Computed values

* three-step thermal Rh ALD (Rh(C2H4)2(acac) → O2 → NH3) on Rh(111), doses: 10 Pa for 2 s then 100 Pa for 10 s then 100 Pa for 10 s, with 5 s purges, acac: acetylacetonate: a mean-field microkinetic model on RPBE//rev-vdW-DF2 (worse than guessing on published processes) (remark: this model missed its lab check; depends on steps whose barriers are unknown; the model has no sink for the precursor's carbon, so any that stays limits growth; no growth of Rh, with solid RhO2 favoured; that may be false, as this functional puts deposition too far uphill) net Rh growth per cycle (100 °C) 0.00 atoms/nm², net Rh growth per cycle (200 °C) 0.00 atoms/nm², net Rh growth per cycle (300 °C) 0.00 atoms/nm²